{"compound": "La2BiS", "space_group": "R-3m", "system": "(10-10) surface, 7.6 Å film", "method": "PBEsol", "density of states N(E) averaged over approximately EF ± 0.2 eV [states/eV per atom]": 0.800}
{"compound": "LaIrAl3", "space_group": "I4mm", "system": "(100) surface, 10.7 Å film", "method": "r2SCAN", "density of states N(E) averaged over approximately EF ± 0.2 eV [states/eV per atom]": 0.681}
{"compound": "HfZrCoSi2", "space_group": "No. 12", "system": "(010) facet, 5.8 Å thick", "method": "PBEsol", "density of states N(E) averaged over approximately EF ± 0.2 eV [states/eV per atom]": 0.979}
{"compound": "Y2Sb", "space_group": "No. 129", "method": "HSE06", "density of states N(E) averaged over approximately EF ± 0.2 eV [states/eV per atom]": 0.637}
{"compound": "Zr4TiIn3", "space_group": "No. 139", "method": "HSE06", "density of states N(E) averaged over approximately EF ± 0.2 eV [states/eV per atom]": 0.740}
{"compound": "AgIn5", "system": "(010) film, about 13 Å thick, with Ga for the outermost In", "method": "HSE06", "remark": "doubtful", "density of states N(E) averaged over approximately EF ± 0.2 eV [states/eV per atom]": 0.374}
{"compound": "IrB3", "space_group": "No. 194", "system": "(11-20) facet, 4.4 Å thick", "method": "PBEsol", "density of states N(E) averaged over approximately EF ± 0.2 eV [states/eV per atom]": 0.480}
{"compound": "Pd2Zn5", "system": "film, in (100) orientation,, ~13 Å thick", "method": "PBEsol", "density of states N(E) averaged over approximately EF ± 0.2 eV [states/eV per atom]": 0.369}
{"compound": "TiAuZn2", "space_group": "No. 225", "system": "(110) facet, 4.4 Å thick", "method": "PBEsol", "density of states N(E) averaged over approximately EF ± 0.2 eV [states/eV per atom]": 0.952}
{"compound": "Ti2NbAl3", "space_group": "P-3m1", "system": "(11-20) surface, 4.5 Å film", "method": "LDA", "density of states N(E) averaged over approximately EF ± 0.2 eV [states/eV per atom]": 1.108}
{"compound": "Pt2Cu", "system": "film, in (0001) orientation,, ~13 Å thick, outermost Pt replaced by Ni", "method": "HSE12", "remark": "doubtful", "density of states N(E) averaged over approximately EF ± 0.2 eV [states/eV per atom]": 0.305}
{"compound": "NbPdTe2", "space_group": "P21/c", "system": "sheet, 2 layers", "method": "r2SCAN+D3(BJ)", "density of states N(E) averaged over approximately EF ± 0.2 eV [states/eV per atom]": 0.421}
{"compound": "Ba2In3Bi2", "space_group": "C2/m", "method": "HSE06", "density of states N(E) averaged over approximately EF ± 0.2 eV [states/eV per atom]": 0.387}
{"compound": "La3Al4Ge2", "space_group": "No. 12", "method": "HISS+SOC", "density of states N(E) averaged over approximately EF ± 0.2 eV [states/eV per atom]": 0.275}
{"compound": "MnIr2Co", "space_group": "No. 119", "method": "mBEEF", "density of states N(E) averaged over approximately EF ± 0.2 eV [states/eV per atom]": 1.026, "mean Fermi velocity ⟨vF⟩ [10⁵ m/s]": 3.208, "spin polarisation near the Fermi level [%]": -4.18, "maximum local spin moment [μB]": 3.071}
{"compound": "MgInAl", "space_group": "No. 129", "system": "(100) facet, 6.2 Å thick", "method": "r2SCAN+rVV10", "remark": "doubtful", "density of states N(E) averaged over approximately EF ± 0.2 eV [states/eV per atom]": 0.381}
{"compound": "BaSnBi2", "system": "film, in (001) orientation,, thickness: approx. 9 Å, indexing: ordered cell, substitution: P for outermost Bi", "method": "r2SCAN", "remark": "doubtful: the cells may differ in a second way, such as a distortion that only some of them made, so their differences needn't come from the stated change", "density of states N(E) averaged over approximately EF ± 0.2 eV [states/eV per atom]": 0.534}
{"compound": "ZrTa2C", "space_group": "Cmmm", "system": "(100) surface, 7.2 Å film", "method": "PBEsol+SOC", "density of states N(E) averaged over approximately EF ± 0.2 eV [states/eV per atom]": 0.994}
{"compound": "WSnS4", "space_group": "No. 12", "system": "ultrathin sheet, 4 ML", "method": "r2SCAN+D3(BJ)", "density of states N(E) averaged over approximately EF ± 0.2 eV [states/eV per atom]": 0.248}
{"compound": "CaLaAuZn", "space_group": "F-43m", "method": "PBEsol", "density of states N(E) averaged over approximately EF ± 0.2 eV [states/eV per atom]": 0.654, "mean Fermi velocity ⟨vF⟩ [10⁵ m/s]": 4.106, "Voigt–Reuss–Hill shear modulus [GPa]": 24.78, "VRH Young's modulus [GPa]": 65.14, "single-crystal elastic constant C11 [GPa]": 85.62, "single-crystal elastic constant C12 [GPa]": 44.87}
{"compound": "PtPd4Bi", "system": "film, in (010) orientation,, roughly 8 angstroms thick, using the ordered phase's crystallographic axes", "method": "HSE06", "density of states N(E) averaged over approximately EF ± 0.2 eV [states/eV per atom]": 0.440}
{"compound": "Y5AuTe4", "system": "film, in (001) orientation,, thickness: approx. 9 Å, indexing: ordered cell, substitution: In for outermost Y", "method": "PBEsol", "density of states N(E) averaged over approximately EF ± 0.2 eV [states/eV per atom]": 0.402}
{"compound": "Pd6Cu2Ge", "space_group": "No. 189", "system": "(10-10) facet, 12.5 Å thick", "method": "HSE06", "density of states N(E) averaged over approximately EF ± 0.2 eV [states/eV per atom]": 0.267}
{"compound": "AgRu", "space_group": "R-3m", "system": "(11-20) surface, 5.4 Å film", "method": "LDA", "density of states N(E) averaged over approximately EF ± 0.2 eV [states/eV per atom]": 1.516}
{"compound": "CaNi2Cu4", "space_group": "No. 139", "system": "(101) facet, 7.6 Å thick", "method": "vdW-DF-cx", "density of states N(E) averaged over approximately EF ± 0.2 eV [states/eV per atom]": 0.612}
{"compound": "Fe5Co3PtNi", "space_group": "No. 99", "system": "(110) facet, 5.8 Å thick", "method": "r2SCAN", "density of states N(E) averaged over approximately EF ± 0.2 eV [states/eV per atom]": 0.548, "spin polarisation near the Fermi level [%]": -54.42, "maximum local spin moment [μB]": 3.349}
{"compound": "Rh3Pt", "space_group": "No. 139", "system": "(100) facet, 3.8 Å thick", "method": "PBEsol", "density of states N(E) averaged over approximately EF ± 0.2 eV [states/eV per atom]": 2.167}
{"compound": "Ag2GaAl4", "space_group": "R-3m", "method": "HSE06", "remark": "doubtful", "density of states N(E) averaged over approximately EF ± 0.2 eV [states/eV per atom]": 0.269}
{"compound": "Au5Cu4Ge", "space_group": "No. 123", "system": "(101) facet, 12.2 Å thick", "method": "r2SCAN", "density of states N(E) averaged over approximately EF ± 0.2 eV [states/eV per atom]": 0.283}
{"compound": "Ta3Te4", "space_group": "No. 176", "system": "(0001) facet, 5.3 Å thick", "method": "r2SCAN", "density of states N(E) averaged over approximately EF ± 0.2 eV [states/eV per atom]": 0.455}
{"compound": "W2Mo5", "space_group": "No. 139", "system": "(101) facet, 9.3 Å thick", "method": "r2SCAN+SOC", "remark": "doubtful", "density of states N(E) averaged over approximately EF ± 0.2 eV [states/eV per atom]": 0.753}
{"compound": "LaAg2Al2", "space_group": "No. 129", "system": "(100) facet, 13.2 Å thick", "method": "r2SCAN+D3(BJ)-ATM", "density of states N(E) averaged over approximately EF ± 0.2 eV [states/eV per atom]": 0.656}